Task: estimate the B3LYP-D4/C-PCM result for the second transition state in the aqueous cleavage of the Zn-O bond of Zn(OH)(H2O)2-OSn(OH)3 (a cluster model of an oxide of In, Ga, Zn or Sn, such as IGZO or ITO) by H2O2 (keeping its O-O bond) (3 further explicit waters, etchant at 1 mol/L, a path on which the metal first binds the new group; at this point: 2 Zn-O bonds break).
Answer: internuclear distance of the scissile Zn–O bond to the leaving group 2.667 Å and unsigned wavenumber of the imaginary mode 84 cm^-1

Task: estimate the B3LYP-D4/C-PCM result for the second intermediate in the aqueous cleavage of the Zn-O bond of Zn(OH)(H2O)2-OSn(OH)3 (a cluster model of an oxide of In, Ga, Zn or Sn, such as IGZO or ITO) by HF with H3O⁺ (3 further explicit waters, etchant at 1 mol/L, its parts already together, a path on which the metal first binds the new group; at this point: with the bond whole and a new group other than water on the metal).
Answer: internuclear distance of the scissile Zn–O bond to the leaving group 2.320 Å, Zn–F bond distance (new bond) 1.935 Å and ∠(new ligand–central atom–leaving group) 88 °

Q: What does B3LYP-D4/C-PCM give for the first transition state in the aqueous cleavage of the Zn-O bond of Zn(OH)(H2O)2-OGa(OH)2(H2O) (a cluster model of an oxide of In, Ga, Zn or Sn, such as IGZO or ITO) by H3PO4 (3 further explicit waters, etchant at 1 mol/L, a path on which the metal first binds the new group; at this point: Zn-O forms)?
A: The internuclear distance of the scissile Zn–O bond to the leaving group is 1.970 Å, the unsigned wavenumber of the imaginary mode is 77 cm^-1, the r(Zn–O, forming) is 2.864 Å and the angle between the incoming and leaving groups at the reaction center is 91 °.